Simulation summary

r2SCAN molecular dynamics gives the recoil ejection of H from the surface of Si(111), with one H on each top Si atom, then modified (added HF: 5.2 per nm²) (kick along the outward normal to the H atom, which has 1 H-Si bond to the surface and lies 1.44 Å below the highest atom, 1.15 nm² cell at 0 K, one trajectory after a recoil of 4.168 eV) a potential energy gain after 1.95 fs of 0.55 eV, a potential energy gain after 4.16 fs of 1.71 eV, a potential energy gain after 6.98 fs of 2.78 eV, a potential energy gain after 11.44 fs of 3.31 eV, a potential energy gain after 20.12 fs of 3.68 eV and a potential energy gain after 43.15 fs of 3.74 eV. LC-ωPBE-D3(BJ)/SMD//B3LYP-D4 predicts that water attack on cluster-modeled GeO (Ge(OH)-OGeOH) with Ge-O bond rupture in aqueous solution (associative mechanism, in pure water, 3 extra water molecules treated explicitly) (remark: this method missed its lab check; the change with temperature is unreliable) has a log10 of the Eyring rate constant per bond (s⁻¹) in pure water at 80 °C of 8.1 and a log10 of the Eyring rate constant per bond (s⁻¹) in pure water at 160 °C of 7.5. HISS gives the (S$_\text{Ge}$ + Bi$_\text{Ge}$) complex in diamond-cubic Ge in Fd-3m, no. 227 (total magnetic moment 0 μB for q = +1 and 1 μB for q = 0) (remark: it has rearranged away from the named sites; one charge is never the lowest (negative U); such values missed their lab check) a vertical excitation energy from the defect level to the CBM, initial charge state 0 of 0.54 eV and a vertical emission energy for radiative capture of a hole by the defect in charge state 0 of 0.52 eV. B2GP-PLYP-D3(BJ)//ωB97X-D3(BJ) predicts that the gas-phase ion-pair formation e⁻ + Ti(OMe)3(OSiMe3) → Ti(OMe)3⁺ + OSiMe3⁻ + e⁻ (remark: not checked against measurements) has a thermochemical threshold E$_{th}$(0 K) of 8.49 eV. RPBE//rev-vdW-DF2 gives the surface reaction Al(CH$_3$)$_3$_ads → Al(CH$_3$)$_2$_ads + CH$_3$_ads over Pt(111) (remark: a reactant or product has no intact minimum; further bonds break past the saddle) an apparent activation barrier, referenced to the gas-phase reactant of -1.31 eV. r2SCAN with semicore states predicts that an O atom (bonded to 1 Ga and 2 Zn at 1.82 to 2.10 Å) in amorphous oxide of Ga and Zn in the atomic ratio 1:2 (quenched structure 3, no defects) (remark: such values missed their lab check; a learned potential made the glass) has an oxygen-17 quadrupolar coupling C_Q of -4.84 MHz. HSE06 on r2SCAN geometries predicts that an O atom (bonded to 1 Ga and 2 Zn; 2.84 Å from the defect) at an O vacancy holding two H (charge 0; as two H on metals; the missing O was bonded to 1 Ga and 2 Zn; nearest metals Ga at 1.9 Å, Zn at 1.9 Å, Zn at 2.1 Å, Zn at 3.1 Å and Ga at 3.3 Å) in a-In–Ga–Zn–O with cation ratio In:Ga:Zn = 1:1:2 (remark: such values missed their lab check; a learned potential made the glass) has an oxygen-17 quadrupolar coupling C_Q of -2.73 MHz. DD-r2SCAN predicts that C$_\text{Al}$ in α-Al$_2$O$_3$ in R-3c, no. 167 (total magnetic moment 1 μB for q = 0 and 0 μB for q = -1) (remark: it has rearranged away from the named sites; such values missed their lab check) has a Franck–Condon shift d$_{FC}$ in charge state 0, from the geometry of charge state -1 of 2.96 eV, a Huang–Rhys factor on the q = 0 potential energy surface, starting from the q = -1 structure of 51, a ħω_eff, charge state q = 0, along the 0/-1 configuration coordinate of 54 meV, a Franck–Condon shift d$_{FC}$ in charge state -1, from the geometry of charge state 0 of 2.81 eV, a Huang–Rhys factor on the q = -1 potential energy surface, starting from the q = 0 structure of 38 and a ħω_eff, charge state q = -1, along the 0/-1 configuration coordinate of 71 meV. ωB97M-V/SMD//B3LYP-D4 gives the aqueous hydrolysis of the silicon model compound SiH(SiH$_3$)$_2$-SiH$_3$ at the Si-Si bond (1 further explicit water, in pure water, direct path with no adduct) (remark: this method missed its lab check; a structure keeps a stray imaginary mode) an electronic energy of the transition state relative to the separated reactants (Si-O forms, Si-Si breaks and H transfer) of 124.7 kJ/mol. harmonic transition-state theory on rev-vdW-DF2 predicts that the reaction cyclo[CCHCHCHCH]* → cyclo[CCCHCHCH]* + H* on Rh(100) (remark: this method missed its lab check on barriers) has a log10 of the forward rate constant in s⁻¹ at 200 °C of 7.9, a log10 of the forward rate constant in s⁻¹ at 300 °C of 8.9, a log10 of the forward rate constant in s⁻¹ at 400 °C of 9.5 and a log10(k$_{rev}$/s⁻¹) at 300 °C, per site at unit coverages of 8.6. r2SCAN meta-GGA gives rock salt GaN with Be on 8.33% of the cation sites and Zr on 8.33% of the cation sites (stress-free, one quasi-random Ga40Be4Zr4N48 cell) (remark: not checked against measurements) a unit-cell parameter a of 4.264 Å. r2SCAN meta-GGA gives polar orthorhombic (Pca21) HfO$_2$ with Ba on 6.25% of the cation sites and W on 6.25% of the cation sites (stress-free, one Hf$_{28}$Ba$_2$W$_2$O$_{64}$ SQS, monodomain, 1 = long axis, 3 = polarization direction with fluorite as the nonpolar reference) (remark: not checked against measurements) a piezoelectric tensor element e33 of -2.05 C m⁻², a piezoelectric tensor element e31 of -3.60 C m⁻², a piezoelectric tensor element e32 of -1.89 C m⁻², a piezoelectric tensor element e15 of -0.56 C m⁻² and a piezoelectric tensor element e24 of 0.52 C m⁻². r2SCAN meta-GGA predicts that an N dangling bond (backed by two Al and one Ga) with added F near the interface of Si3N4 on the polar faces of Al0.25Ga0.75N (1.0 Å into the Al0.25Ga0.75N from interface 2, the N face, (000-1), of Al0.25Ga0.75N against Si3N4) (remark: one site in one model; the site was built around H, so may be tight; a lower structure may be missing; the passivant doesn't stay bonded at the defect; the defect moves or rebonds away from this site; its depth differs with its charge; not checked against measurements) has an energy required to remove the F atom to a free neutral atom at fixed defect charge -1 of 3.19 eV, a binding energy relative to an isolated F atom with the Fermi level at midgap of Al$_{0.25}$Ga$_{0.75}$N (positive = bound) of 3.19 eV and an energy released on binding a free F atom with the Fermi level at the bottom of the Al$_{0.25}$Ga$_{0.75}$N conduction band of 4.52 eV. PBE0-D3(BJ)/SMD//B3LYP-D4 predicts that the aqueous oxidation of the Ga-P bond of Ga(OH)2(H2O)-PH2 (a cluster model of GaP) by H2O2 (no further explicit waters, etchant at 1 mol/L, an alternative to the lowest path found, multistep oxidation) (remark: this method missed its lab check; the metal has fewer neighbors than in many solids, so may react far more easily than its film; the metal may hold too few waters; ωB97M-V's barriers on metals are below measured ones) has a Gibbs free energy barrier at 25 °C (largest rise from the reactants or any preceding minimum) of 82.6 kJ mol⁻¹. PBEsol ΔSCF on r2SCAN+rVV10 geometries predicts that a Cl atom (bonded to Cl) of intact adsorbed Cl2 on clean (110) surface of GaAs (surface concentration Γ = 0.74 nm⁻²) (remark: its lab check passed, but had no case like this; at best metastable, as a reacted form is lower; less sure, as electrons probably drifted into a level that the hole pulls down) has a BE(Cl 2p3/2) relative to E$_{vac}$ of the surface prior to adsorption (single-line experimental calibration) of 201.62 eV. DD-RSH-CAM predicts that Ag$_\text{i}$ in zinc-blende BP (remark: a lower state may be missing; this method missed its lab check) has a maximum stable charge state of 1 e and a minimum stable charge state of 0.00 e. RPBE//rev-vdW-DF2 gives the reaction (CH3)3CNH2* → (CH3)3CNH* + H* on Mo(110) precovered with 2.3 acac per nm² (1.75 nm² cell, acac: acetylacetonate) (remark: the layer has a lower arrangement that the search missed; the barrier may be too high, as the path starts above the reactants' lowest state; the reactant is unbound in this method, so this means little) a forward activation barrier from the adsorbed reactant of 1.41 eV. r2SCAN+rVV10 gives a 6-atom Mo cluster on bare monoclinic ZrO2(-111) (lowest heaped or upright form) a minimum Mo-Mo interatomic distance in the cluster of 2.24 Å, a distance to the nearest surface O atom of 2.10 Å, a Bader charge transfer from the cluster to the support (positive when the cluster loses electrons) of 0.79 e, a Hirshfeld-partitioned net spin moment on the supported cluster of 0.0 μB and a cluster–support adhesion energy, E$_{adh}$ (gas-phase cluster fixed in the adsorbed geometry as reference, positive for binding) of 7.50 eV. PBEsol on r2SCAN geometries gives one impact of a neutral 50 eV Ar atom on adsorbate-free Cu(111) (incidence angle 55° from the surface normal, impact parameters 1.26 and 0.38 Å to two top-layer Cu atoms, slab at 0 K, at peak force on the projectile) (remark: not checked against measurements; one trajectory, not a mean) a potential energy change ΔE$_{pot}$ from the resting slab and far-off projectile of 12.46 eV. RPBE+D4 predicts that Cu at the coincidence interface of Ir(111) with two sheets of graphene (1 solute per 0.83 nm², 13:16 surface-cell coincidence, twist 13.9°, graphene strain -0.5% and -0.5%) (remark: the same calculation in r2SCAN missed its lab check; an idealized interface, with no sites tried inside the graphene) has a Rice-Wang ΔW$_{sep}$ per solute, solute retained on the cleaved Ir surface (< 0 embrittling) of -0.05 eV. HSE06 hybrid DFT predicts that the (Sn$_\text{Si}$ + Ge$_\text{Si}$) complex in low quartz (SiO$_2$) (total magnetic moment 0 μB for q = 0 and 1 μB for q = -1) (remark: the same atoms are lower as another defect; such energies were too low in their lab check) has a classical (Franck-Condon) emission energy for radiative electron capture at charge 0 of 0.24 eV, a vertical excitation energy from the defect level to the CBM, initial charge state -1 of 3.78 eV, a vertical emission energy for radiative capture of a hole by the defect in charge state -1 of 4.04 eV and a vertical photoionisation energy for hole release from charge state 0 of 7.59 eV. optB88-vdW on rev-vdW-DF2 geometries predicts that an ordered monolayer of the amine C6H7N (R-NH2 → RNH2*, R = phenyl) on adsorbate-free Ni(111) surface (coverage 3.21 molecules nm⁻², 1 per surface cell) (remark: not checked against measurements; uncertain by about 0.2 μB) has a coating-induced spin moment change of the ferromagnetic slab of -0.2 μB per molecule. transition-state theory on RPBE with PBEsol's prefactor gives a single adatom of Cu on Ta(110) with one quarter of its top-layer sites taken by Mn (remark: not checked against measurements; the clean slab's structure differs between functionals; the added element's arrangement is assumed) a Γ$_{hop}$ per path in the easiest direction at 25 °C of 9600 s⁻¹, a Γ$_{hop}$ per path in the easiest direction at 100 °C of 460000 s⁻¹, a Γ$_{hop}$ per path in the easiest direction at 250 °C of 3.8e+07 s⁻¹ and a Γ$_{hop}$ per path in the easiest direction at 400 °C of 4.4e+08 s⁻¹. HSE06 hybrid DFT gives Mn on Ga's site next to a vacancy of N in wurtzite GaN in P63mc (charge +1, spin 2, about Cs symmetry, nucleus: Ga with 4 N at 1.94 to 1.98 Å, 3.25 Å from the atom with the most spin) (remark: the isotropic part lacks core polarization) a ⁶⁹Ga principal hyperfine coupling constant (smallest in magnitude) of 18.8 MHz, a middle principal value of A(⁶⁹Ga) by magnitude of 18.9 MHz and a ⁶⁹Ga A-tensor eigenvalue of largest magnitude of 21.4 MHz.